crystal, symmetry, case, theory, remark, result
wurtzite GaN, -, "Mn-Zn pair (Mn_Ga–Zn_Ga), most stable configuration of each charge state", HSE06, not checked against measurements, lowest principal elastic dipole moment at charge 0 (positive sign: defect expands the lattice) -1.3 eV; median of the three elastic dipole tensor eigenvalues for the defect with charge 0 (positive when the crystal tends to expand) -0.1 eV; largest principal value of the elastic dipole tensor in charge state 0 (positive for lattice expansion) 5.5 eV
monoclinic HfO2, P21/c, "Ca-Ta pair (Ca_Hf–Ta_Hf), most stable configuration of each charge state", DD-r2SCAN, the pair may not be bound; the supercell may bias an open shell's anisotropy; not checked against measurements, "lowest principal value of the elastic dipole tensor for q = -3, EF = E_VBM (positive = expansive) 9.8 eV; second-largest principal value of the elastic dipole tensor Pij at q = -3 with the Fermi level at the valence band edge (positive sign for expansion) 12.2 eV; largest principal value of the elastic dipole tensor in charge state -3 with the Fermi level at the VBM (positive for lattice expansion) 25.0 eV"
4H-SiC, P63mc, "As on Si's site next to Mg on Si's site, in its lowest form at each charge", HSE06, not checked against measurements, lowest principal elastic dipole moment at charge 0 (positive sign: defect expands the lattice) 10.4 eV; median of the three elastic dipole tensor eigenvalues for the defect with charge 0 (positive when the crystal tends to expand) 14.2 eV; largest principal value of the elastic dipole tensor in charge state 0 (positive for lattice expansion) 15.9 eV
rock-salt MgO, -, "Sc-vacancy pair (Sc_Mg–V_Mg), most stable configuration of each charge state", r²SCAN, the supercell may bias an open shell's anisotropy; not checked against measurements, "lowest principal value of the elastic dipole tensor for q = +1, EF = E_VBM (positive = expansive) 3.4 eV; second-largest principal value of the elastic dipole tensor Pij at q = +1 with the Fermi level at the valence band edge (positive sign for expansion) 4.7 eV; largest principal value of the elastic dipole tensor in charge state +1 with the Fermi level at the VBM (positive for lattice expansion) 5.5 eV"
β-Ga2O3, C2/m, "Li on Ga's site next to Ti on Ga's site, in its lowest form at each charge", HSE06, the supercell may bias an open shell's anisotropy; not checked against measurements, lowest principal elastic dipole moment at charge 0 (positive sign: defect expands the lattice) 0.9 eV; median of the three elastic dipole tensor eigenvalues for the defect with charge 0 (positive when the crystal tends to expand) 2.2 eV; largest principal value of the elastic dipole tensor in charge state 0 (positive for lattice expansion) 5.4 eV
cubic Y2O3, Ia-3, "Ti on Y's site, in its lowest form at each charge", DD-r2SCAN, not checked against measurements, "lowest principal value of the elastic dipole tensor for q = +1, EF = E_VBM (positive = expansive) -16.4 eV; second-largest principal value of the elastic dipole tensor Pij at q = +1 with the Fermi level at the valence band edge (positive sign for expansion) -16.4 eV; largest principal value of the elastic dipole tensor in charge state +1 with the Fermi level at the VBM (positive for lattice expansion) -12.5 eV"
rhombohedral LaAlO3, R-3c, "Sb on Al's site, in its lowest form at each charge", HSE06, "rough, as the host's stress is far from linear; not checked against measurements", lowest principal elastic dipole moment at charge 0 (positive sign: defect expands the lattice) 14.9 eV; median of the three elastic dipole tensor eigenvalues for the defect with charge 0 (positive when the crystal tends to expand) 36.0 eV; largest principal value of the elastic dipole tensor in charge state 0 (positive for lattice expansion) 36.0 eV
theta-Al2O3, C2/m, "N-Si pair (N_O–Si_Al), most stable configuration of each charge state", HSE06, the supercell may bias an open shell's anisotropy; not checked against measurements, "lowest principal value of the elastic dipole tensor for q = +1, EF = E_VBM (positive = expansive) -4.3 eV; second-largest principal value of the elastic dipole tensor Pij at q = +1 with the Fermi level at the valence band edge (positive sign for expansion) 2.2 eV; largest principal value of the elastic dipole tensor in charge state +1 with the Fermi level at the VBM (positive for lattice expansion) 2.5 eV"